Crystal, Theory, Remark, Base-10 logarithm of the compensating charge per cubic centimeter
"arsenic-doped ZnTe with a dopant concentration of 10^18.2 cm⁻³, annealed at 250 °C after growth at 500 °C, an anion share of 0.23 and a hydrogen partial pressure of 10^−1 bar", our DFT code (r2SCAN), an upper limit, 12
"annealed Ga-doped Ge (Ga content 10^17.8 cm⁻³, growth temperature 600 °C, hydrogen pressure during growth 10^−1 bar, annealing temperature 300 °C)", VASP (PBEsol with hybrid band edges), an upper limit, 12
"GaSb with 40% AlSb, doped with 10^18.2 cm⁻³ Be, grown at 400 °C with anion share 0.6 and 10^−3 bar of hydrogen, annealed at 350 °C", HSE (33% exact exchange) defect energies in mass action, an upper limit, 12
"SnO:Na ([Na] = 10^19.7 cm⁻³, growth temperature 400 °C, anion share 1)", our DFT code (r2SCAN), an upper limit, 12
"WS2:As ([As] = 10^18 cm⁻³, growth temperature 600 °C, anion share 0.1)", VASP (PBEsol), an upper limit, 12
Al-doped 4H-SiC (10^17 cm⁻³) grown at 1400 °C with an anion share of 0.7, our DFT code (r2SCAN), an upper limit, 12
"SnSe, doped with 10^18.41 cm⁻³ Na, grown at 300 °C with anion share 1", VASP (PBEsol with hybrid band edges), an upper limit, 12
"BAs, doped with 10^18.95 cm⁻³ Be, grown at 900 °C with anion share 1", VASP (PBEsol with hybrid band edges), an upper limit, 12